DFT results

initially bare InP(110), after adsorbing 5.4 H per nm², removal of one surface atom as InH3(g), 1.47 nm² cell by r²SCAN+rVV10 (remark: not checked against measurements; an upper bound) → removal energy at the easiest site found, with any ligands taken from the surface 4.12 eV
Nd-doped wurtzite GaN with Nd on 16.7% of cation sites, stress-free, one quasi-random Ga40Nd8N48 cell, single domain by DFT-LDA (remark: not checked against measurements) → elastic stiffness constant C11 275 GPa, elastic stiffness constant C12 131 GPa, elastic stiffness constant C13 112 GPa, elastic stiffness constant C33 291 GPa, elastic stiffness constant C44 68 GPa
oxidative attack of Br2 on the In–As bond of the In(OH)2(H2O)–AsH2 cluster model of InAs in water, 3 further explicit waters, etchant at 1 mol/L, multistep oxidation by r²SCAN-D4/SMD//B3LYP-D4 (remark: this method missed its lab check; the change with temperature is unreliable; another path, with a much lower barrier, may be taken instead; rough, as its top isn't a saddle; the metal has fewer neighbors than in many solids, so may react far more easily than its film; the metal may hold too few waters; ωB97M-V's barriers on metals are below measured ones) → per-bond log10 TST rate (rate in s⁻¹) for 1 M etchant at T = 80 °C 9.4
SrAu3In3 (Pmmn), r2SCAN structure, axes a < b < c by r2SCAN meta-GGA → ρ₀λ product along a (constant mean free path approximation) 14.3 ×10⁻¹⁶ Ω m², ρ₀λ product along b (constant mean free path approximation) 18.1 ×10⁻¹⁶ Ω m², (ρ₀λ)_c, constant mean free path 24.3 ×10⁻¹⁶ Ω m², ρλ product (constant mean free path, from the direction-averaged conductivity) 18.0 ×10⁻¹⁶ Ω m²
reaction Mo((CH3)3CN)2Cl2* + Al(CH3)3* → Mo((CH3)3CN)2Cl* + Al(CH3)3Cl* on Mo(110) by RPBE//rev-vdW-DF2 (remark: only an estimate, as no saddle converged) → reaction barrier referenced to the separately adsorbed reactants 1.40 eV
gas-phase reaction AuCl(vtms) → AuCl + SiMe3(vinyl), vtms: vinyltrimethylsilane by a collision-limit estimate on ωB97M(2)//PBE0-D3(BJ) (remark: not checked against measurements) → log10 of the upper limit to the high-pressure-limit rate constant (s⁻¹) at 200 °C -5.9, log10 of the upper limit to the high-pressure-limit rate constant (s⁻¹) at 300 °C -1.6, log10 of the upper limit to the high-pressure-limit rate constant (s⁻¹) at 400 °C 1.3
Zr-doped monoclinic HfO2 (P21/c, 25% of cation sites) with the dopants successively filling adjacent cation planes perpendicular to the a axis of the polar phase, stress-free, Hf24Zr8O64 cell by r2SCAN meta-GGA (remark: not checked against measurements) → tr(ε∞)/3 4.63
clean Si(001)-(2×1), reaction 2 P (top layer) → P2(g) + a dimer vacancy (desorption of a group V dimer) at the two atoms of one dimer (bare P and bare P), 2.36 nm² cell by HSE06-D3(BJ)//r²SCAN+rVV10 (remark: not checked against measurements; a spin crossing wasn't calculated; its electronic state is in doubt; no saddle was found) → ΔE‡ 5.57 eV